1. lutetium-doped Hf0.5Zr0.5O2 in the polar Pca2_1 phase, Lu on 6.25% of cation sites with compensating V_O on 1.56% of O sites, (001) growth plane, -2% biaxial strain, disorder represented by a single quasi-random Hf15Zr15Lu2O63 supercell: r²SCAN (remark: not checked against measurements) mean static permittivity (at fixed strain) 21.7, static permittivity normal to the film (at fixed strain) 24.0, mean optical permittivity 4.82, static permittivity along the long axis a (at fixed strain) 18.9, static permittivity along b (at fixed strain) 22.3, static permittivity along the polar axis c (at fixed strain) 24.0
2. CaTiO3 perovskite (2 N_O + 1 O vacancy per 8 f.u.), most favorable arrangement found, cell and ions relaxed, space group P1, pseudo-cubic axes with a ≤ b ≤ c, monodomain fixed-strain response at 0 K: r2SCAN+rVV10 with PBEsol's Born charges and ε∞ (remark: this method missed its lab check; the cell is polar, so this may be a frozen ferroelectric's response; r2SCAN+rVV10 overestimates undoped CaTiO3's permittivity) mean static permittivity 139, static permittivity along a 95.7, static permittivity along b 113, static permittivity along c 207
3. polar orthorhombic HfO2 with Si substituting for 6.25% of the cations, (001) growth plane, -2% biaxial strain, disorder represented by a single quasi-random Hf30Si2O64 supercell: r²SCAN (remark: not checked against measurements) mean static permittivity (at fixed strain) 22.8, static permittivity normal to the film (at fixed strain) 26.6, mean optical permittivity 4.65, static permittivity along the long axis a (at fixed strain) 18.4, static permittivity along b (at fixed strain) 23.5, static permittivity along the polar axis c (at fixed strain) 26.6
4. P42/nmc tetragonal modification of ZrO2, -1% biaxial strain relative to the polar phase's (101) plane, lowest-energy orientation for this phase: LDA (remark: the same calculation in r2SCAN+rVV10 missed its lab check) mean static permittivity (at fixed strain) 37.2, static permittivity normal to the film (at fixed strain, with its fourfold axis at about 45° to the film's normal) 34.3, lowest principal static permittivity (at fixed strain) 20.1, middle principal static permittivity (at fixed strain) 44.0, highest principal static permittivity (at fixed strain) 47.5
5. monoclinic (P21/c) HfO2 with Nb on 12.5% of the cation sites and N on 6.25% of the anion sites, stress-free, one quasi-random Hf28Nb4O60N4 cell: GGA-PBEsol mean static permittivity (at fixed strain) 20.6, lowest principal static permittivity (at fixed strain) 16.3, middle principal static permittivity (at fixed strain) 22.1, highest principal static permittivity (at fixed strain) 23.3
6. Gd,Ta-codoped polar orthorhombic HfO2 (Pca2₁) with 6.25% Gd and 6.25% Ta on the cation sites, fully relaxed Hf28Gd2Ta2O64 supercell, one special quasi-random structure: LDA mean static permittivity (at fixed strain) 21.9, static permittivity along the long axis a (at fixed strain) 19.6, static permittivity along b (at fixed strain) 24.5, static permittivity along the polar axis c (at fixed strain) 21.6
7. t-Hf0.5Zr0.5O2:Ba (P42/nmc) with 3.12% Ba on the cation sublattice and 1.56% charge-compensating V_O on the O sublattice, lattice-matched to the polar phase's (001) plane under -1% biaxial strain, own minimum-energy orientation, cation disorder from a single Zr16Hf15BaO63 SQS: r²SCAN (remark: the same calculation in r2SCAN+rVV10 missed its lab check; the tetragonal cell is distorted, and is tetragonal only on average) mean static permittivity (at fixed strain) 32.3, static permittivity normal to the film (at fixed strain, with its fourfold axis in the film's plane) 30.4, lowest principal static permittivity (at fixed strain) 30.1, middle principal static permittivity (at fixed strain) 31.5, highest principal static permittivity (at fixed strain) 35.3
8. tetragonal (P42/nmc) Hf0.5Zr0.5O2 with Al on 9.38% of the cation sites and P on 9.38% of the cation sites, stress-free, one quasi-random Hf13Zr13Al3P3O64 cell: r²SCAN (remark: the same calculation in r2SCAN+rVV10 missed its lab check; the tetragonal cell is distorted, and is tetragonal only on average) mean static permittivity (at fixed strain) 25.2, lowest principal static permittivity (at fixed strain) 20.1, middle principal static permittivity (at fixed strain) 26.2, highest principal static permittivity (at fixed strain) 29.4
9. t-ZrO2:Mg (P42/nmc) with 6.25% Mg on the cation sublattice and 3.12% charge-compensating V_O on the O sublattice, lattice-matched to the polar phase's (111) plane under 0% biaxial strain, own minimum-energy orientation, cation disorder from a single Zr30Mg2O62 SQS: r2SCAN+rVV10 (remark: this method missed its lab check) mean static permittivity (at fixed strain) 38.1, static permittivity normal to the film (at fixed strain, with its fourfold axis at about 55° to the film's normal) 37.5, lowest principal static permittivity (at fixed strain) 20.6, middle principal static permittivity (at fixed strain) 44.6, highest principal static permittivity (at fixed strain) 49.2
10. t-Hf0.5Zr0.5O2:Sc (P42/nmc) with 6.25% Sc on the cation sublattice and 1.56% charge-compensating V_O on the O sublattice, lattice-matched to the polar phase's (111) plane under +3% biaxial strain, own minimum-energy orientation, cation disorder from a single Hf15Zr15Sc2O63 SQS: LDA (remark: the same calculation in r2SCAN+rVV10 missed its lab check; the tetragonal cell is distorted, and is tetragonal only on average) mean static permittivity (at fixed strain) 26.9, static permittivity normal to the film (at fixed strain, with its fourfold axis at about 55° to the film's normal) 23.5, lowest principal static permittivity (at fixed strain) 21.0, middle principal static permittivity (at fixed strain) 28.8, highest principal static permittivity (at fixed strain) 30.9
11. monoclinic Hf0.5Zr0.5O2, space group P21/c, doped with yttrium (6.25% of cation sites) and containing 1.56% compensating oxygen vacancies, fully relaxed Hf15Zr15Y2O63 supercell, one special quasi-random structure: r²SCAN mean static permittivity (at fixed strain) 18.5, lowest principal static permittivity (at fixed strain) 15.8, middle principal static permittivity (at fixed strain) 19.1, highest principal static permittivity (at fixed strain) 20.6
12. P21/c ZrO2 with 18.8% of the cations replaced by Si, fully relaxed Zr26Si6O64 supercell, one special quasi-random structure: GGA-PBEsol (remark: the monoclinic phase is strongly distorted; a more distorted form of the stress-free monoclinic phase is lower) mean static permittivity (at fixed strain) 20.7, lowest principal static permittivity (at fixed strain) 17.8, middle principal static permittivity (at fixed strain) 21.0, highest principal static permittivity (at fixed strain) 23.2
13. P42/nmc-phase Hf0.5Zr0.5O2 with 12.5% Al and 6.25% Ce cation substitution, compensated by vacancies on 3.12% of the O sites, fully relaxed Hf13Zr13Al4Ce2O62 supercell, one special quasi-random structure: r²SCAN (remark: the same calculation in r2SCAN+rVV10 missed its lab check; the tetragonal cell is distorted, and is tetragonal only on average) mean static permittivity (at fixed strain) 26.9, lowest principal static permittivity (at fixed strain) 21.8, middle principal static permittivity (at fixed strain) 27.7, highest principal static permittivity (at fixed strain) 31.2
14. monoclinic Hf0.5Zr0.5O2, space group P21/c, doped with aluminum (6.25% of cation sites) and containing 1.56% compensating oxygen vacancies, lattice-matched to the polar phase's (111) plane under +2% biaxial strain, own minimum-energy orientation, cation disorder from a single Hf15Zr15Al2O63 SQS: r²SCAN (remark: not checked against measurements) mean static permittivity (at fixed strain) 22.1, static permittivity normal to the film (at fixed strain, with its long axis at about 55° to the film's normal, its twofold axis at about 55° to the film's normal and the normal within its obtuse angle) 19.7, mean optical permittivity 4.73, lowest principal static permittivity (at fixed strain) 17.3, middle principal static permittivity (at fixed strain) 20.8, highest principal static permittivity (at fixed strain) 28.2
15. cadmium-doped Hf0.5Zr0.5O2 in the polar Pca2_1 phase, Cd on 6.25% of cation sites with compensating V_O on 3.12% of O sites, fully relaxed Hf15Zr15Cd2O62 supercell, one special quasi-random structure: r²SCAN mean static permittivity (at fixed strain) 23.1, static permittivity along the long axis a (at fixed strain) 20.5, static permittivity along b (at fixed strain) 24.0, static permittivity along the polar axis c (at fixed strain) 24.8
16. tetragonal (P42/nmc) HfO2 with La on 6.25% of the cation sites and compensating vacancies on 1.56% of the O sites, clamped to the polar phase's (111) plane at -2% biaxial strain, in its own lowest orientation, one quasi-random Hf30La2O63 cell: r²SCAN (remark: the same calculation in r2SCAN+rVV10 missed its lab check; the tetragonal cell is distorted, and is tetragonal only on average) mean static permittivity (at fixed strain) 28.5, static permittivity normal to the film (at fixed strain, with its fourfold axis at about 55° to the film's normal) 32.8, lowest principal static permittivity (at fixed strain) 23.4, middle principal static permittivity (at fixed strain) 26.8, highest principal static permittivity (at fixed strain) 35.4